First-principles data

| Formula | Symmetry | Method | Remark | Result |
|---|---|---|---|---|
| LaAu2InGe | P4/nmm | r2SCAN | - | Ge 4p orbital occupancy per atom 3.1; occupied Ge 4p band center relative to the Fermi level -3.31 eV |
| Mg2Pr | Fd-3m | r2SCAN | - | average Bader volume of Pr 30.6 Å3; average Bader volume of Mg 26.1 Å3 |
| AlNiLa4 | P21/m | r2SCAN | - | ρλ along the worst axis 34.5 ×10⁻¹⁶ Ω m²; current spin polarization 8 % |
| Co12CeB6 | R-3m | r2SCAN | metallic, and in good metals electrons carry most of the heat | B/G ratio 1.75; longitudinal sound velocity vL 6.94 km/s; transverse sound velocity 3.95 km/s; Debye sound velocity vD 4.39 km/s; Debye temperature TD 610 K; minimum lattice thermal conductivity 1.8 W/m·K |